r2SCAN run on Cu2Ge (P4/nmm) (remark: metallic, and in good metals electrons carry most of the heat) finished: bulk modulus divided by modulus of rigidity = 4.42, longitudinal elastic wave velocity (vl) = 4.42 km s⁻¹, shear wave velocity = 1.84 km s⁻¹, average speed of sound = 2.08 km s⁻¹, T_Debye = 260 K, minimum lattice thermal conductivity = 0.79 W/mK
r2SCAN run on Ga2N4Sr3 (Pnna, No. 52) finished: bulk modulus divided by modulus of rigidity = 2.02, longitudinal elastic wave velocity (vl) = 5.32 km s⁻¹, shear wave velocity = 2.91 km s⁻¹, average speed of sound = 3.24 km s⁻¹, T_Debye = 382 K, minimum lattice thermal conductivity = 0.97 W/mK
r2SCAN run on AlMn2Ru3 (Cmmm, No. 65) (remark: metallic, and in good metals electrons carry most of the heat) finished: bulk modulus divided by modulus of rigidity = 1.79, longitudinal elastic wave velocity (vl) = 6.36 km s⁻¹, shear wave velocity = 3.60 km s⁻¹, average speed of sound = 4.00 km s⁻¹, T_Debye = 502 K, minimum lattice thermal conductivity = 1.3 W/mK
r2SCAN+rVV10 run on ordered Bi2Te0.5S2.5 (C2/m, No. 12) finished: bulk modulus divided by modulus of rigidity = 1.69, longitudinal elastic wave velocity (vl) = 2.80 km s⁻¹, shear wave velocity = 1.61 km s⁻¹, average speed of sound = 1.79 km s⁻¹, T_Debye = 172 K, minimum lattice thermal conductivity = 0.35 W/mK
r2SCAN run on BFe4Y (P6/mmm, No. 191) (remark: metallic, and in good metals electrons carry most of the heat) finished: bulk modulus divided by modulus of rigidity = 1.70, longitudinal elastic wave velocity (vl) = 6.26 km s⁻¹, shear wave velocity = 3.60 km s⁻¹, average speed of sound = 3.99 km s⁻¹, T_Debye = 504 K, minimum lattice thermal conductivity = 1.3 W/mK
r2SCAN+rVV10 run on AgSn3Te4 (I4/mmm) (remark: metallic, and in good metals electrons carry most of the heat) finished: bulk modulus divided by modulus of rigidity = 2.29, longitudinal elastic wave velocity (vl) = 3.45 km s⁻¹, shear wave velocity = 1.82 km s⁻¹, average speed of sound = 2.03 km s⁻¹, T_Debye = 196 K, minimum lattice thermal conductivity = 0.41 W/mK
r2SCAN run on GaMoRu2 (P4/mmm, No. 123) (remark: metallic, and in good metals electrons carry most of the heat) finished: bulk modulus divided by modulus of rigidity = 2.28, longitudinal elastic wave velocity (vl) = 6.21 km s⁻¹, shear wave velocity = 3.27 km s⁻¹, average speed of sound = 3.65 km s⁻¹, T_Debye = 451 K, minimum lattice thermal conductivity = 1.2 W/mK
r2SCAN+U+rVV10 run on H4N2O3W (P3221, No. 154) finished: bulk modulus divided by modulus of rigidity = 1.68, longitudinal elastic wave velocity (vl) = 3.70 km s⁻¹, shear wave velocity = 2.13 km s⁻¹, average speed of sound = 2.37 km s⁻¹, T_Debye = 342 K, minimum lattice thermal conductivity = 1.0 W/mK